[DFT (PBE)] TiIrSi2 (Pmc21, No. 26), (010) facet, film 9.3 angstroms in thickness: electron work function = 4.8 eV
[DFT (PBEsol)] Co2Pd (I4/mmm, No. 139), (110) facet, film 9.2 angstroms in thickness: electron work function = 4.9 eV
[DFT-LDA] PdAuAl4 (R-3m, No. 166), (11-20) facet, film 8.5 angstroms in thickness: electron work function = 4.7 eV
[DFT (PBEsol)] WC-type NbN, (11-20) facet, film 7.3 angstroms in thickness: electron work function = 4.1 eV [experiment: NbN (phase not stated): work function 3.92 eV]
[optB88-vdW] HfZrTiN3 (P3m1, No. 156), (11-20) facet, film 4.7 angstroms in thickness: electron work function = 3.5 eV
[DFT (PBE)] WMoGe2Si2 (C2/m, No. 12), (100) facet, film 8.1 angstroms in thickness: electron work function = 4.5 eV
[DFT-LDA] Ag2PdSn (Pmmn), (100) surface, 9.2 Å film: electron work function = 4.9 eV
[PBE+D3(BJ)] NaCl-type AlAs, (001) facet, film 13.3 angstroms in thickness: electron work function = 4.7 eV